DFT (LDA) gives CsTaO$_3$ (cesium tantalate) in Cmmm (remark: doubtful: it includes the strain energy of another functional's geometry) a ΔE$_f$ of -2.86 eV atom⁻¹. SCAN predicts that ordered CdS$_{0.5}$Se$_{0.25}$Te$_{0.25}$ in R3m (remark: doubtful: it includes the strain energy of another functional's geometry) has a ΔE$_f$ of -0.65 eV atom⁻¹.